Computed values

ZrSi2 (010) on SiO2 (001) [P4_12_12]
functional: r²SCAN+rVV10
shortest distance across: 1.99 Å